Calculated properties

CCo$_2$FeSn (P4/mmm), +3.38% shear deformation between [001] and [110] by DFT (LDA) → DOS near E$_F$ (about ±0.2 eV) 0.864 states/eV per atom, maximum site-projected spin moment 0.000 μ_B